According to r²SCAN, the Mo impurity in the Σ = 7 (0001) twist grain boundary of hcp ruthenium (dopant on Ru site, 0.75 dopant atoms/nm²) has a smallest distance between an molybdenum atom and any ruthenium atom of 2.66 Å, a Q_Bader of solute Mo of 0.81 e and a GB expansion along the plane normal, referenced to the clean GB of 0.01 Å.

According to r²SCAN, Mo_Ru at the Σ5(310)[001] STGB in RuAl (CsCl structure) (3.55 solutes per nm² of boundary) has a smallest distance between an molybdenum atom and any ruthenium atom of 2.52 Å, a smallest distance between an molybdenum atom and any aluminum atom of 2.60 Å, a shortest Mo–Mo interatomic distance of 2.98 Å and a GB expansion along the plane normal, referenced to the clean GB of 0.13 Å.